Computed values

We ran PBEsol on N1 Nb2 Zr1(100) surface in P4/nmm (9.8 Å film) and found that its surface energy is 2.55 J/m2.

We ran r²SCAN on a neutral Cu-on-Ni antisite in NiCu2 in P-3m1 (27-atom cell) (remark: doubtful) and found that its net spin moment of the cell is 2.936 μB.